Relaxed structures from a DFT study of Ga at the Σ7 (321)[-111] symmetric tilt grain boundary in bcc Mo

They can include metastable forms and reference structures, such as a clean host or a free molecule. Learned potentials proposed many of the starting structures, and made any amorphous part.

A periodic cell (GaMo149), relaxed in r2SCAN with the first 20 atoms held:
150
Lattice="7.2764 6.8065 0 -6.3669 6.8065 0 0 0 25.7458" pbc="T T T"
Mo -0.894 1.156 0.536
Mo -4.533 7.961 0.536
Mo -1.804 7.962 0.536
Mo 0.925 7.962 0.536
Mo 3.654 7.962 0.536
Mo -1.869 3.673 0.943
Mo 0.859 3.672 0.943
Mo 3.588 3.673 0.943
Mo -0.05 10.479 0.943
Mo 2.678 10.479 0.943
Mo 0.036 1.312 23.963
Mo -3.602 8.119 23.963
Mo -0.873 8.119 23.963
Mo 1.855 8.119 23.963
Mo 4.584 8.119 23.963
Mo -2.767 5.698 24.999
Mo -0.039 5.698 24.999
Mo 2.69 5.698 24.999
Mo 5.419 5.698 24.999
Mo 1.78 12.504 24.999
Mo -5.476 5.996 2.046
Mo -2.747 5.995 2.045
Mo -0.019 5.997 2.046
Mo 2.71 5.996 2.046
Mo 5.438 5.995 2.046
Mo -0.023 1.681 2.901
Mo -3.66 8.489 2.9
Mo -0.932 8.488 2.901
Mo 1.797 8.489 2.9
Mo 4.524 8.488 2.901
Mo -3.653 4.067 3.64
Mo -0.922 4.067 3.64
Mo 1.807 4.067 3.637
Mo -1.833 10.873 3.64
Mo 0.895 10.873 3.641
Mo -4.584 6.498 4.542
Mo -1.853 6.501 4.541
Mo 0.875 6.499 4.541
Mo 3.604 6.5 4.544
Mo 6.332 6.499 4.543
Mo -1.854 2.131 5.378
Mo 0.875 2.131 5.376
Mo -2.762 8.939 5.378
Mo -0.031 8.94 5.378
Mo 2.695 8.94 5.38
Mo -2.756 4.549 6.196
Mo -0.024 4.55 6.194
Mo 2.707 4.55 6.199
Mo -0.936 11.356 6.198
Mo 1.791 11.357 6.201
Mo -0.032 0.184 7.057
Mo -3.668 6.989 7.052
Mo -0.936 6.989 7.054
Mo 1.794 6.992 7.059
Mo 4.519 6.988 7.057
Mo -0.943 2.61 7.923
Mo 1.787 2.611 7.918
Mo -1.846 9.417 7.923
Mo 0.876 9.416 7.929
Mo 3.604 9.414 7.929
Mo -4.574 5.018 8.71
Mo -1.84 5.024 8.705
Mo 0.885 5.018 8.696
Mo 3.613 5.02 8.719
Mo -0.04 11.826 8.73
Mo -5.481 7.481 9.565
Mo -2.747 7.485 9.558
Mo -0.012 7.483 9.571
Mo 2.702 7.479 9.573
Mo 5.431 7.48 9.576
Mo -2.749 3.061 10.533
Mo -0.024 3.06 10.53
Mo 2.707 3.05 10.506
Mo 1.8 9.867 10.546
Mo -0.929 9.864 10.551
Mo -3.688 5.47 11.101
Mo -0.965 5.47 11.09
Mo 1.737 5.457 11.106
Mo 4.439 5.467 11.144
Mo 0.847 12.277 11.108
Mo -0.891 1.117 12.116
Mo -4.543 7.904 12.102
Mo -1.804 7.908 12.118
Mo 0.937 7.9 12.136
Mo 3.671 7.914 12.146
Mo -2.746 5.695 13.414
Mo -0.011 5.674 13.408
Ga 2.749 5.675 13.44
Mo 5.459 5.697 13.415
Mo 1.807 12.49 13.412
Mo -2.628 9.934 13.727
Mo -1.75 3.174 13.794
Mo 0.993 3.227 13.783
Mo 0.07 9.971 13.803
Mo 2.795 9.976 13.81
Mo -1.785 7.648 14.905
Mo 0.966 7.621 14.892
Mo -4.52 7.658 14.904
Mo 3.697 7.673 14.913
Mo 6.411 7.666 14.906
Mo 4.54 5.157 15.725
Mo -3.611 5.144 15.763
Mo -0.889 5.138 15.772
Mo 1.828 5.139 15.789
Mo 0.933 11.949 15.76
Mo 0.014 2.758 16.5
Mo 2.746 2.758 16.504
Mo -0.885 9.556 16.483
Mo 1.837 9.564 16.505
Mo 4.563 9.562 16.514
Mo -5.422 7.124 17.402
Mo -2.696 7.13 17.403
Mo 0.037 7.129 17.397
Mo 2.765 7.122 17.412
Mo 5.496 7.125 17.405
Mo -1.786 4.685 18.242
Mo 3.672 4.678 18.237
Mo 0.019 11.488 18.222
Mo 2.756 11.485 18.238
Mo 0.939 4.677 18.254
Mo -0.891 2.258 19.058
Mo 1.838 2.26 19.058
Mo -1.797 9.066 19.055
Mo 0.926 9.063 19.057
Mo 3.657 9.064 19.058
Mo -3.617 6.621 19.917
Mo -0.889 6.617 19.916
Mo 1.842 6.62 19.915
Mo 4.572 6.617 19.917
Mo 0.931 13.424 19.917
Mo -2.71 4.187 20.788
Mo 0.021 4.186 20.792
Mo 2.752 4.185 20.783
Mo -0.888 10.992 20.785
Mo 1.838 10.994 20.784
Mo 0.92 1.774 21.571
Mo -2.718 8.581 21.567
Mo 0.011 8.581 21.569
Mo 2.739 8.581 21.569
Mo 5.468 8.579 21.571
Mo -4.543 6.108 22.433
Mo -1.815 6.109 22.434
Mo 0.914 6.108 22.432
Mo 3.642 6.107 22.432
Mo 6.371 6.109 22.433
Mo -0.913 3.729 23.401
Mo 1.816 3.729 23.406
Mo -1.824 10.536 23.402
Mo 0.904 10.536 23.402
Mo 3.632 10.535 23.4

A periodic cell (GaMo149), relaxed in r2SCAN with the first 20 atoms held:
150
Lattice="7.2764 6.8065 0 -6.3669 6.8065 0 0 0 25.7458" pbc="T T T"
Mo -0.894 1.156 0.536
Mo -4.533 7.961 0.536
Mo -1.804 7.962 0.536
Mo 0.925 7.962 0.536
Mo 3.654 7.962 0.536
Mo -1.869 3.673 0.943
Mo 0.859 3.672 0.943
Mo 3.588 3.673 0.943
Mo -0.05 10.479 0.943
Mo 2.678 10.479 0.943
Mo 0.036 1.312 23.963
Mo -3.602 8.119 23.963
Mo -0.873 8.119 23.963
Mo 1.855 8.119 23.963
Mo 4.584 8.119 23.963
Mo -2.767 5.698 24.999
Mo -0.039 5.698 24.999
Mo 2.69 5.698 24.999
Mo 5.419 5.698 24.999
Mo 1.78 12.504 24.999
Mo -5.482 6.011 2.048
Mo -2.753 6.01 2.048
Mo -0.025 6.011 2.042
Mo 2.706 6.012 2.047
Mo 5.432 6.01 2.048
Mo -0.03 1.705 2.897
Mo -3.669 8.511 2.899
Mo -0.939 8.514 2.9
Mo 1.79 8.515 2.9
Mo 4.52 8.515 2.899
Mo -3.659 4.097 3.643
Mo -0.93 4.096 3.638
Mo 1.798 4.094 3.628
Mo -1.837 10.902 3.641
Mo 0.891 10.902 3.642
Mo -4.589 6.534 4.542
Mo -1.86 6.538 4.54
Mo 0.869 6.537 4.542
Mo 3.597 6.538 4.541
Mo 6.327 6.535 4.542
Mo -1.86 2.176 5.38
Mo 0.867 2.176 5.382
Mo -2.772 8.984 5.38
Mo -0.042 8.986 5.381
Mo 2.687 8.984 5.38
Mo -2.765 4.597 6.2
Mo -0.029 4.602 6.189
Mo 2.699 4.598 6.18
Mo -0.939 11.403 6.195
Mo 1.774 11.408 6.213
Mo 4.513 7.049 7.044
Mo -0.032 0.237 7.051
Mo -3.677 7.045 7.056
Mo -0.949 7.054 7.056
Mo 1.779 7.059 7.05
Mo -0.955 2.666 7.923
Mo 1.778 2.671 7.93
Mo -1.861 9.48 7.929
Mo 0.878 9.473 7.941
Mo 3.597 9.482 7.929
Mo 3.577 5.071 8.648
Mo -4.588 5.085 8.713
Mo -1.852 5.083 8.699
Mo 0.866 5.07 8.676
Mo -0.062 11.9 8.736
Mo 5.455 7.586 9.548
Mo 2.733 7.538 9.577
Mo -5.471 7.576 9.573
Mo -2.76 7.569 9.568
Mo -0.034 7.574 9.566
Mo -2.747 3.134 10.555
Mo -0.007 3.131 10.555
Mo 2.731 3.163 10.591
Mo -0.91 9.913 10.589
Mo 1.797 9.935 10.562
Mo 1.715 5.562 11.04
Ga 4.409 5.565 11.025
Mo -3.701 5.544 11.076
Mo -0.975 5.551 11.069
Mo 0.811 12.35 11.102
Mo -0.897 1.122 12.124
Mo -4.531 7.931 12.139
Mo -1.802 7.921 12.14
Mo 0.941 7.927 12.137
Mo 3.67 7.942 12.133
Mo 2.776 5.569 13.316
Mo -2.731 5.616 13.388
Mo 0.017 5.609 13.381
Mo 5.486 5.555 13.36
Mo 1.828 12.423 13.392
Mo -1.756 3.103 13.828
Mo 0.96 3.096 13.829
Mo 0.069 9.903 13.817
Mo 2.803 9.912 13.827
Mo -2.678 9.895 13.861
Mo -4.516 7.564 14.917
Mo -1.775 7.566 14.917
Mo 0.965 7.554 14.903
Mo 3.678 7.559 14.892
Mo 6.391 7.557 14.896
Mo 1.862 5.088 15.739
Mo 4.593 5.081 15.728
Mo -3.603 5.085 15.762
Mo -0.874 5.082 15.754
Mo 0.941 11.889 15.757
Mo 0.025 2.696 16.506
Mo 2.755 2.698 16.509
Mo -0.878 9.5 16.508
Mo 1.844 9.499 16.502
Mo 4.573 9.499 16.502
Mo -5.419 7.071 17.403
Mo -2.687 7.069 17.407
Mo 0.047 7.066 17.402
Mo 2.778 7.062 17.393
Mo 5.498 7.066 17.397
Mo -1.781 4.63 18.238
Mo 0.947 4.63 18.234
Mo 3.675 4.631 18.235
Mo 0.035 11.438 18.238
Mo 2.765 11.436 18.238
Mo -0.885 2.215 19.057
Mo 1.843 2.215 19.06
Mo -1.793 9.021 19.059
Mo 0.939 9.019 19.057
Mo 3.663 9.02 19.056
Mo -3.612 6.582 19.918
Mo -0.882 6.582 19.916
Mo 1.846 6.582 19.916
Mo 4.575 6.582 19.916
Mo 0.935 13.388 19.918
Mo -2.703 4.158 20.787
Mo 0.027 4.157 20.788
Mo 2.755 4.157 20.783
Mo -0.884 10.964 20.785
Mo 1.845 10.963 20.788
Mo 0.924 1.75 21.569
Mo -2.713 8.556 21.569
Mo 0.016 8.556 21.569
Mo 2.744 8.556 21.569
Mo 5.471 8.555 21.568
Mo -4.54 6.093 22.434
Mo -1.811 6.093 22.435
Mo 0.918 6.093 22.433
Mo 3.645 6.091 22.433
Mo 6.374 6.092 22.434
Mo -0.911 3.72 23.405
Mo 1.816 3.722 23.407
Mo -1.822 10.528 23.403
Mo 0.907 10.527 23.404
Mo 3.637 10.527 23.406

A periodic cell (GaMo149), relaxed in r2SCAN with the first 20 atoms held:
150
Lattice="7.2764 6.8065 0 -6.3669 6.8065 0 0 0 25.7458" pbc="T T T"
Mo -0.894 1.156 0.536
Mo -4.533 7.961 0.536
Mo -1.804 7.962 0.536
Mo 0.925 7.962 0.536
Mo 3.654 7.962 0.536
Mo -1.869 3.673 0.943
Mo 0.859 3.672 0.943
Mo 3.588 3.673 0.943
Mo -0.05 10.479 0.943
Mo 2.678 10.479 0.943
Mo 0.036 1.312 23.963
Mo -3.602 8.119 23.963
Mo -0.873 8.119 23.963
Mo 1.855 8.119 23.963
Mo 4.584 8.119 23.963
Mo -2.767 5.698 24.999
Mo -0.039 5.698 24.999
Mo 2.69 5.698 24.999
Mo 5.419 5.698 24.999
Mo 1.78 12.504 24.999
Mo -5.47 5.998 2.045
Mo -2.739 5.996 2.04
Mo -0.013 5.997 2.045
Mo 2.715 5.997 2.044
Mo 5.443 5.999 2.045
Mo -0.017 1.686 2.896
Mo -3.654 8.49 2.9
Mo -0.927 8.49 2.899
Mo 1.802 8.49 2.898
Mo 4.531 8.491 2.898
Mo -3.644 4.071 3.637
Mo -0.914 4.069 3.64
Mo 1.814 4.07 3.639
Mo -1.825 10.875 3.638
Mo 0.902 10.875 3.637
Mo -4.571 6.504 4.534
Mo -1.843 6.503 4.543
Mo 0.887 6.504 4.54
Mo 3.613 6.504 4.542
Mo 6.343 6.505 4.537
Mo -1.84 2.14 5.373
Mo 0.89 2.135 5.38
Mo -2.751 8.944 5.38
Mo -0.021 8.944 5.377
Mo 2.708 8.944 5.374
Mo -2.739 4.558 6.197
Mo -0.007 4.556 6.198
Mo 2.717 4.557 6.192
Mo -0.921 11.362 6.195
Mo 1.807 11.364 6.194
Mo -0.012 0.194 7.05
Mo -3.648 6.995 7.052
Mo -0.918 6.995 7.054
Mo 1.797 6.998 7.064
Mo 4.534 6.997 7.051
Mo -0.922 2.619 7.922
Mo 1.806 2.622 7.926
Mo -1.837 9.425 7.92
Mo 0.9 9.421 7.913
Mo 3.623 9.422 7.916
Mo -4.559 5.025 8.702
Mo -1.824 5.024 8.7
Mo 0.913 5.021 8.714
Mo 3.63 5.035 8.705
Mo -0.008 11.838 8.698
Mo -2.745 7.487 9.55
Mo -5.462 7.494 9.565
Mo -0.023 7.5 9.6
Mo 2.73 7.491 9.562
Mo 5.455 7.5 9.569
Mo -2.726 3.065 10.525
Mo 0.004 3.076 10.524
Mo -0.876 9.904 10.467
Mo 1.838 9.894 10.52
Mo 2.751 3.039 10.569
Mo -3.673 5.496 11.097
Mo -0.949 5.471 11.086
Mo 1.789 5.473 11.102
Mo 4.51 5.48 11.104
Mo 0.871 12.284 11.096
Mo -0.855 1.116 12.124
Mo -4.552 7.903 12.127
Mo 1.022 7.94 12.124
Mo 3.673 7.924 12.127
Ga -1.75 7.973 12.113
Mo -2.754 5.681 13.416
Mo -0.027 5.717 13.403
Mo 2.704 5.68 13.42
Mo 5.445 5.685 13.416
Mo 1.798 12.48 13.416
Mo -1.775 3.175 13.794
Mo 0.934 3.188 13.795
Mo -2.737 10.005 13.818
Mo 0.054 9.956 13.787
Mo 2.771 9.972 13.826
Mo -4.559 7.637 14.926
Mo 0.921 7.642 14.919
Mo 3.65 7.646 14.922
Mo 6.366 7.643 14.911
Mo -1.826 7.659 14.87
Mo -3.621 5.139 15.76
Mo -0.896 5.141 15.764
Mo 1.825 5.14 15.768
Mo 4.557 5.137 15.768
Mo 0.918 11.937 15.769
Mo -0.005 2.756 16.504
Mo 2.724 2.756 16.491
Mo -0.913 9.554 16.505
Mo 1.819 9.561 16.508
Mo 4.549 9.561 16.513
Mo -5.441 7.119 17.408
Mo -2.713 7.122 17.395
Mo 0.01 7.122 17.396
Mo 2.745 7.118 17.41
Mo 5.477 7.118 17.411
Mo -1.804 4.678 18.242
Mo 0.924 4.674 18.245
Mo 3.654 4.676 18.244
Mo 0.013 11.479 18.244
Mo 2.744 11.484 18.247
Mo -0.903 2.254 19.064
Mo 1.825 2.252 19.06
Mo -1.815 9.059 19.057
Mo 0.915 9.06 19.062
Mo 3.645 9.061 19.063
Mo -3.628 6.615 19.921
Mo -0.902 6.616 19.918
Mo 1.827 6.616 19.919
Mo 4.559 6.614 19.922
Mo 0.92 13.422 19.924
Mo -2.716 4.185 20.79
Mo 0.012 4.184 20.789
Mo 2.741 4.183 20.789
Mo -0.898 10.989 20.79
Mo 1.831 10.989 20.787
Mo 0.914 1.772 21.571
Mo -2.726 8.579 21.572
Mo 0.003 8.579 21.571
Mo 2.732 8.578 21.572
Mo 5.461 8.58 21.572
Mo -4.547 6.107 22.434
Mo -1.818 6.108 22.433
Mo 0.908 6.106 22.434
Mo 3.638 6.107 22.434
Mo 6.367 6.106 22.434
Mo -0.918 3.729 23.404
Mo 1.81 3.729 23.404
Mo -1.828 10.535 23.403
Mo 0.901 10.535 23.405
Mo 3.629 10.536 23.402

A periodic cell (GaMo149), relaxed in r2SCAN with the first 20 atoms held:
150
Lattice="7.2764 6.8065 0 -6.3669 6.8065 0 0 0 25.7458" pbc="T T T"
Mo -0.894 1.156 0.536
Mo -4.533 7.961 0.536
Mo -1.804 7.962 0.536
Mo 0.925 7.962 0.536
Mo 3.654 7.962 0.536
Mo -1.869 3.673 0.943
Mo 0.859 3.672 0.943
Mo 3.588 3.673 0.943
Mo -0.05 10.479 0.943
Mo 2.678 10.479 0.943
Mo 0.036 1.312 23.963
Mo -3.602 8.119 23.963
Mo -0.873 8.119 23.963
Mo 1.855 8.119 23.963
Mo 4.584 8.119 23.963
Mo -2.767 5.698 24.999
Mo -0.039 5.698 24.999
Mo 2.69 5.698 24.999
Mo 5.419 5.698 24.999
Mo 1.78 12.504 24.999
Mo -5.475 5.995 2.045
Mo -2.747 5.996 2.045
Mo -0.018 5.995 2.045
Mo 2.71 5.996 2.046
Mo 5.439 5.995 2.044
Mo -0.022 1.68 2.9
Mo -3.659 8.487 2.9
Mo -0.931 8.487 2.9
Mo 1.797 8.487 2.9
Mo 4.525 8.488 2.9
Mo -3.651 4.067 3.639
Mo -0.922 4.066 3.637
Mo 1.806 4.066 3.638
Mo -1.833 10.872 3.639
Mo 0.897 10.873 3.637
Mo -4.581 6.499 4.541
Mo -1.851 6.5 4.542
Mo 0.876 6.498 4.542
Mo 3.604 6.499 4.541
Mo 6.333 6.499 4.54
Mo -1.853 2.132 5.375
Mo 0.878 2.132 5.376
Mo -2.76 8.939 5.376
Mo -0.033 8.939 5.377
Mo 2.695 8.938 5.377
Mo -2.751 4.55 6.195
Mo -0.025 4.55 6.197
Mo 2.705 4.55 6.196
Mo -0.934 11.355 6.195
Mo 1.795 11.356 6.196
Mo -0.028 0.184 7.049
Mo -3.663 6.989 7.052
Mo -0.938 6.989 7.059
Mo 1.789 6.991 7.057
Mo 4.519 6.99 7.053
Mo -0.938 2.61 7.919
Mo 1.792 2.608 7.919
Mo -1.849 9.414 7.925
Mo 0.878 9.415 7.923
Mo 3.607 9.418 7.92
Mo -4.569 5.023 8.702
Mo -1.839 5.023 8.715
Mo 0.886 5.022 8.71
Mo 3.611 5.02 8.709
Mo -0.029 11.825 8.704
Mo -5.477 7.478 9.562
Mo -2.746 7.483 9.581
Mo -0.025 7.483 9.584
Mo 2.706 7.482 9.568
Mo 5.434 7.483 9.562
Mo -2.745 3.061 10.523
Mo -0.022 3.059 10.511
Mo 2.706 3.058 10.526
Mo -0.931 9.864 10.534
Mo 1.802 9.873 10.523
Mo -3.684 5.463 11.111
Mo -0.955 5.459 11.122
Mo 1.754 5.457 11.116
Mo 4.488 5.464 11.104
Mo 0.857 12.278 11.091
Mo -0.901 1.101 12.116
Mo -4.549 7.907 12.098
Mo 0.933 7.926 12.116
Mo 3.657 7.915 12.114
Mo -1.821 7.923 12.168
Mo -2.763 5.686 13.425
Mo 2.689 5.703 13.424
Mo 5.445 5.691 13.416
Mo 1.79 12.472 13.412
Mo -0.06 5.759 13.459
Mo 0.946 3.187 13.744
Mo -2.722 10.036 13.716
Mo -1.774 3.182 13.782
Mo 0.012 9.955 13.829
Mo 2.766 9.968 13.77
Mo -4.543 7.638 14.891
Ga -1.766 7.683 14.926
Mo 0.984 7.663 14.936
Mo 3.668 7.655 14.918
Mo 6.407 7.658 14.909
Mo -0.894 5.133 15.782
Mo 1.84 5.147 15.769
Mo -3.615 5.151 15.774
Mo 4.57 5.158 15.767
Mo 0.935 11.951 15.771
Mo 2.771 2.727 16.447
Mo 0.02 2.762 16.497
Mo -0.876 9.587 16.528
Mo 1.847 9.576 16.518
Mo 4.56 9.561 16.503
Mo -5.426 7.124 17.402
Mo -2.713 7.114 17.433
Mo 0.004 7.134 17.381
Mo 2.765 7.123 17.415
Mo 5.495 7.13 17.404
Mo 0.953 4.666 18.232
Mo 3.667 4.683 18.238
Mo 0.029 11.49 18.245
Mo 2.752 11.481 18.248
Mo -1.79 4.671 18.251
Mo -0.89 2.26 19.056
Mo 1.836 2.264 19.055
Mo -1.804 9.067 19.06
Mo 0.929 9.062 19.067
Mo 3.658 9.061 19.065
Mo -3.614 6.617 19.92
Mo -0.885 6.614 19.923
Mo 1.829 6.619 19.907
Mo 4.569 6.615 19.92
Mo 0.934 13.429 19.921
Mo -2.708 4.187 20.787
Mo 0.022 4.186 20.787
Mo 2.748 4.184 20.786
Mo -0.89 10.992 20.786
Mo 1.84 10.994 20.786
Mo 0.922 1.771 21.564
Mo -2.72 8.581 21.566
Mo 0.01 8.58 21.569
Mo 2.74 8.579 21.57
Mo 5.469 8.582 21.573
Mo -4.544 6.107 22.438
Mo -1.813 6.11 22.429
Mo 0.916 6.107 22.433
Mo 3.642 6.11 22.431
Mo 6.371 6.108 22.434
Mo -0.914 3.73 23.398
Mo 1.815 3.73 23.402
Mo -1.824 10.536 23.402
Mo 0.903 10.534 23.404
Mo 3.632 10.537 23.402

A periodic cell (GaMo149), relaxed in r2SCAN with the first 20 atoms held:
150
Lattice="7.2764 6.8065 0 -6.3669 6.8065 0 0 0 25.7458" pbc="T T T"
Mo -0.894 1.156 0.536
Mo -4.533 7.961 0.536
Mo -1.804 7.962 0.536
Mo 0.925 7.962 0.536
Mo 3.654 7.962 0.536
Mo -1.869 3.673 0.943
Mo 0.859 3.672 0.943
Mo 3.588 3.673 0.943
Mo -0.05 10.479 0.943
Mo 2.678 10.479 0.943
Mo 0.036 1.312 23.963
Mo -3.602 8.119 23.963
Mo -0.873 8.119 23.963
Mo 1.855 8.119 23.963
Mo 4.584 8.119 23.963
Mo -2.767 5.698 24.999
Mo -0.039 5.698 24.999
Mo 2.69 5.698 24.999
Mo 5.419 5.698 24.999
Mo 1.78 12.504 24.999
Mo -5.473 5.997 2.043
Mo -2.743 5.997 2.045
Mo -0.013 5.997 2.041
Mo 2.716 5.998 2.043
Mo 5.444 5.997 2.042
Mo -0.018 1.685 2.894
Mo -3.657 8.492 2.899
Mo -0.925 8.492 2.896
Mo 1.803 8.493 2.898
Mo 4.532 8.493 2.897
Mo -3.646 4.074 3.638
Mo -0.916 4.069 3.638
Mo 1.814 4.073 3.638
Mo -1.822 10.879 3.635
Mo 0.905 10.878 3.639
Mo -4.573 6.51 4.542
Mo -1.843 6.507 4.535
Mo 0.883 6.508 4.535
Mo 3.616 6.508 4.538
Mo 6.344 6.51 4.541
Mo -1.839 2.145 5.376
Mo 0.889 2.142 5.377
Mo -2.747 8.948 5.366
Mo -0.027 8.949 5.379
Mo 2.711 8.946 5.374
Mo -2.743 4.562 6.196
Mo -0.016 4.567 6.19
Mo 2.716 4.562 6.177
Mo -0.92 11.366 6.19
Mo 1.806 11.365 6.193
Mo -3.653 6.997 7.044
Mo -0.919 6.997 7.049
Mo 1.807 7.005 7.044
Mo -0.018 0.195 7.054
Mo 4.533 6.997 7.051
Mo -0.93 2.616 7.914
Mo 1.795 2.62 7.883
Mo -1.847 9.43 7.92
Mo 0.901 9.425 7.909
Mo 3.624 9.427 7.926
Mo -4.563 5.031 8.707
Mo -1.832 5.029 8.699
Mo 0.901 5.024 8.688
Mo 3.622 5.042 8.679
Mo -0.002 11.852 8.7
Mo -2.728 7.479 9.55
Mo -5.437 7.538 9.579
Mo 0.005 7.487 9.556
Mo 2.724 7.49 9.574
Mo 5.453 7.492 9.576
Mo -2.724 3.074 10.531
Mo -0.02 3.091 10.531
Mo -0.842 9.86 10.492
Mo 1.816 9.875 10.533
Ga 2.791 3.06 10.551
Mo 4.475 5.414 11.094
Mo -3.688 5.479 11.093
Mo -0.953 5.495 11.094
Mo 1.761 5.468 11.099
Mo 0.854 12.29 11.099
Mo -0.899 1.098 12.118
Mo -1.839 7.928 12.083
Mo 0.936 7.904 12.122
Mo 3.663 7.903 12.114
Mo -4.558 7.895 12.163
Mo -2.752 5.671 13.41
Mo -0.034 5.674 13.411
Mo 2.7 5.686 13.425
Mo 5.432 5.681 13.417
Mo 1.801 12.482 13.412
Mo -1.783 3.147 13.816
Mo 0.935 3.147 13.847
Mo 2.772 9.949 13.79
Mo -2.694 9.963 13.829
Mo 0.033 9.964 13.802
Mo -4.536 7.625 14.926
Mo -1.809 7.636 14.91
Mo 0.915 7.638 14.917
Mo 3.645 7.632 14.919
Mo 6.375 7.625 14.919
Mo -3.628 5.128 15.767
Mo -0.902 5.133 15.768
Mo 1.825 5.133 15.776
Mo 4.554 5.133 15.769
Mo 0.918 11.932 15.771
Mo 0.001 2.741 16.509
Mo 2.731 2.744 16.514
Mo -0.911 9.552 16.509
Mo 1.817 9.552 16.508
Mo 4.546 9.55 16.508
Mo -5.436 7.111 17.412
Mo -2.707 7.112 17.412
Mo 0.017 7.113 17.412
Mo 2.747 7.112 17.411
Mo 5.477 7.111 17.412
Mo -1.802 4.668 18.248
Mo 0.925 4.668 18.248
Mo 3.654 4.669 18.248
Mo 0.016 11.474 18.247
Mo 2.745 11.474 18.247
Mo -0.902 2.248 19.066
Mo 1.827 2.247 19.065
Mo -1.811 9.055 19.066
Mo 0.918 9.054 19.064
Mo 3.645 9.054 19.064
Mo -3.626 6.61 19.924
Mo -0.898 6.61 19.923
Mo 1.83 6.611 19.924
Mo 4.559 6.61 19.924
Mo 0.921 13.416 19.924
Mo -2.715 4.18 20.792
Mo 0.013 4.179 20.794
Mo 2.742 4.179 20.793
Mo -0.896 10.987 20.792
Mo 1.833 10.986 20.791
Mo 0.915 1.768 21.574
Mo -2.723 8.575 21.574
Mo 0.005 8.576 21.574
Mo 2.734 8.576 21.574
Mo 5.462 8.576 21.573
Mo -4.547 6.104 22.436
Mo -1.818 6.105 22.437
Mo 0.909 6.105 22.437
Mo 3.638 6.105 22.436
Mo 6.368 6.104 22.436
Mo -0.917 3.727 23.406
Mo 1.812 3.728 23.406
Mo -1.827 10.534 23.406
Mo 0.902 10.534 23.407
Mo 3.63 10.534 23.406
